Compound & Symmetry & System & Method & Result \\
\hline
Mg15Mn & P-6m2 & Zn substituting for Mg (site 2 of 5), 1 in 30 & PBEsol+DMFT & largest long-lived d-shell local moment in the paramagnetic state 3.328 μB; largest instantaneous d-shell magnetic moment 3.443 μB \\
InAl₇PAs₇ & Cm & neutral phosphorus-on-arsenic antisite (PAs) (site 2 of 5), 32 atoms per supercell & PBEsol+D3(BJ) & computed largest energy gap near the Fermi level 1.244 eV; computed occupied-unoccupied gap 1.244 eV \\